Within r2SCAN+rVV10, polar orthorhombic (Pca21) Hf₀.₅Zr₀.₅O₂ with Al on 6.25% of the cation sites and Ta on 6.25% of the cation sites (zero pressure, one Hf₁₄Zr₁₄Al₂Ta₂O₆₄ SQS) (remark: not checked against measurements) is found to have a calculated energy gap (counting any defect levels) of 4.2 eV.
yttrium-doped tetragonal ZrO₂ (space group P42/nmc) with Y on 6.25% of its cation sites and compensating vacancies on 1.56% of its O sites (Zr₃₀Y₂O₆₃ SQS supercell, one configuration, matched to the polar phase's (111) plane at -2% biaxial strain, own lowest-energy orientation) was studied in HSE06 on r2SCAN+rVV10 geometries (remark: not checked against measurements), where its calculated energy gap (counting any defect levels) equals 5.7 eV.
Within hybrid DFT (HSE06), scandium and niobium co-doped tetragonal-phase Hf₀.₅Zr₀.₅O₂ (P42/nmc), at 12.5% and 12.5% of cation sites, respectively (zero pressure, one Hf₁₂Zr₁₂Sc₄Nb₄O₆₄ SQS) (remark: not checked against measurements; the tetragonal cell is distorted, and is tetragonal only on average) is found to have a calculated energy gap (counting any defect levels) of 5.0 eV.
HfO₂ in the tetragonal P42/nmc phase (polar-phase (011) in-plane lattice, ε∥ = +2%, this phase in its lowest-energy epitaxial orientation) was studied in DFT (r2SCAN) (remark: not checked against measurements; the tetragonal cell is distorted, and is tetragonal only on average), where its calculated energy gap equals 4.8 eV.
vacancy-compensated Mg-doped Pca2₁ ZrO₂, Mg on 3.12% of cation sites and vacancies on 1.56% of O sites (Zr₃₁MgO₆₃ SQS supercell, one configuration, matched to the polar phase's (111) plane at -1% biaxial strain, own lowest-energy orientation) was studied in HSE06 on r2SCAN+rVV10 geometries (remark: not checked against measurements), where its calculated energy gap (counting any defect levels) equals 5.2 eV.
Within HSE06 on r2SCAN+rVV10 geometries, wz-Al₀.₇₅Sc₀.₂₅N with Hf and compensating vacancies on 6.25% and 2.08% of the cation lattice sites, respectively ((0001) film, +2% biaxial strain, one Al₃₂Sc₁₂Hf₃N₄₈ SQS) (remark: this method missed its lab check) is found to have a calculated energy gap (counting any defect levels) of 3.6 eV.
Within DFT (LDA), anatase TiO2 with 2 Al for Ti and 1 Mo for Ti in 16 formula units (lowest arrangement found, stress-free, space group P-4m2) (remark: not checked against measurements) is found to have a calculated energy gap of 2.0 eV.
Within HSE06 on r2SCAN+rVV10 geometries, the AbA BcB AbA BaB AcA polytype of 5-layer MoS₂ (site letters run upward through the stack, cations lowercase and anions uppercase) (remark: not checked against measurements) is found to have a calculated energy gap of 1.5 eV.
Within r2SCAN+rVV10, the anatase polymorph of TiO₂ with 2 O-site vacancies and substitution of 2 Ti by Ca per 8 formula units (most stable configuration found, cell and ions fully relaxed, P1̄ symmetry) (remark: not checked against measurements; the anatase cell is probably only metastable; the anatase cell is partly reconstructed) is found to have a calculated energy gap of 3.2 eV.
polar orthorhombic (space group No. 29) ZrO₂ co-substituted with Y (12.5% of cation sites) and Ce (6.25% of cation sites) plus compensating O-site vacancies (3.12% of O sites) (zero pressure, single Zr₂₆Y₄Ce₂O₆₂ SQS realization, uniform (no nucleation or domain walls) switching through the tetragonal phase) was studied in HSE06 on r2SCAN+rVV10 geometries (remark: the polar phase is strongly distorted; includes an atom's hop to another site), where its calculated energy gap (at the transition state) equals 3.6 eV.
Within r2SCAN+rVV10, bulk monoclinic (P21/c) Hf0.5Zr0.5O2 (ordered alloy, clamped to the polar phase's lattice in its (001) plane, twofold axis a along the polar phase's long axis) (remark: not checked against measurements) is found to have a calculated energy gap of 4.4 eV.
Mg-Ti codoped zincblende GaN with 25% and 25% of the cations replaced, respectively (zero pressure, one Ga₂₄Mg₁₂Ti₁₂N₄₈ SQS) was studied in HSE06 on r2SCAN+rVV10 geometries (remark: this method missed its lab check), where its calculated energy gap (counting any defect levels) equals 2.4 eV.
AlN:Ga (33.3 cat%), layered hexagonal structure with the layers fixed flat (zero pressure, one Al₃₂Ga₁₆N₄₈ SQS) was studied in DFT (LDA) (remark: the same calculation in HSE06 missed its lab check), where its calculated energy gap (counting any defect levels) equals 2.8 eV.
Within HSE06 on r2SCAN+rVV10 geometries, w-MgSe with a 180° domain wall on (101̄0) (zigzag polarity-inversion boundary (IDB*), +3% strain along both axes perpendicular to the polar axis) (remark: not checked against measurements; small changes of the gap are unreliable) is found to have a calculated energy gap (of a single domain, on the supercell's k-mesh) of 3.2 eV, a calculated energy gap (with the walls, on the supercell's k-mesh) of 3.2 eV, a valence band maximum referenced to the monodomain VBM of 0.03 eV and a conduction band offset relative to a single domain of 0.00 eV.
P21/c Hf₀.₅Zr₀.₅O₂ co-doped with 6.25% Al and 6.25% Ga on the cation sublattice, charge-compensated by vacancies on 3.12% of O sites (zero pressure, one Hf₁₄Zr₁₄Al₂Ga₂O₆₂ SQS) was studied in DFT (r2SCAN) (remark: not checked against measurements), where its calculated energy gap (counting any defect levels) equals 4.2 eV.
vacancy-compensated Gd-doped Pca2₁ Hf₀.₅Zr₀.₅O₂, Gd on 6.25% of cation sites and vacancies on 1.56% of O sites ((001) film, -1% biaxial strain, one Hf₁₅Zr₁₅Gd₂O₆₃ SQS) was studied in DFT-PBEsol (remark: not checked against measurements; 4f levels left out), where its calculated energy gap (counting any defect levels) equals 3.4 eV.
In/Cl co-substituted rutile TiO₂ (1 Ti-site In and 1 O-site Cl per 8 f.u.) (most stable of the configurations tested, unstressed, monoclinic Cm) was studied in DD-PBE0 on r2SCAN+rVV10 geometries (remark: not checked against measurements), where its calculated energy gap equals 3.4 eV.
La-doped rocksalt Al₀.₈₃Sc₀.₁₇N with 8.33% of the cation sites substituted (zero pressure, one Al₃₆Sc₈La₄N₄₈ SQS) was studied in HSE06 on r2SCAN+rVV10 geometries (remark: this method missed its lab check), where its calculated energy gap (counting any defect levels) equals 2.5 eV.
Within HSE06 on r2SCAN+rVV10 geometries, Si-alloyed polar Pca2₁ ZrO₂ with Si on 6.25% of cation sites ((001) film, -1% biaxial strain, Zr₃₀Si₂O₆₄ SQS cell, homogeneous polarization switching via the tetragonal phase) is found to have a calculated energy gap (at the transition state) of 5.7 eV.
Within DD-PBE0 on r2SCAN+rVV10 geometries, SrTiO₃ (perovskite, 8 f.u. cell, 4 Ca in place of Sr) (one quasi-random cell, (110) film at 0% biaxial strain, space group Pm) (remark: not checked against measurements; for one orientation of the dopants) is found to have a calculated energy gap of 3.6 eV.
Within DFT (LDA), cobalt-doped tetragonal Hf₀.₅Zr₀.₅O₂ (space group P42/nmc) with Co on 9.38% of its cation sites and compensating vacancies on 4.69% of its O sites (zero pressure, one Zr₁₅Hf₁₄Co₃O₆₁ SQS) (remark: not checked against measurements) is found to have a calculated energy gap (counting any defect levels) of 0.1 eV.
Within HSE06 on r2SCAN+rVV10 geometries, an α-PbO₂-type TiO₂ supercell (16 formula units) containing 1 Sn on the Ti sublattice (C2 space group, no applied stress) (remark: not checked against measurements; the α-PbO2-type cell's phonons weren't tested) is found to have a calculated energy gap of 4.1 eV.
Al/F co-substituted rutile TiO₂ (1 Ti-site Al and 1 O-site F per 8 f.u.) (most stable candidate in the search, +2% biaxially strained (110) layer with P1 symmetry) was studied in DFT-PBEsol (remark: not checked against measurements), where its calculated energy gap equals 2.1 eV.
Within hybrid DFT (HSE06), wurtzite-type GaN with calcium substituted on 8.33% and silicon on 8.33% of the cation sites (zero pressure, one Ga₄₀Ca₄Si₄N₄₈ SQS) (remark: this method missed its lab check) is found to have a calculated energy gap (counting any defect levels) of 2.9 eV.